DFT results

| Formula | System | Functional | Remark | WF [eV] |
|---|---|---|---|---|
| ZrCl (zirconium monochloride) | two-dimensional crystal, -0.8% biaxial strain in its plane | PBEsol | - | 3.88 |
| Nb2Se2STe | two-dimensional crystal | PBE | doubtful | 5.21 |
| CuO (copper(II) oxide) | two-dimensional crystal | PBE | - | 4.98 |
| Ga2SeTe2 | two-dimensional crystal | PBEsol | - | 5.08 |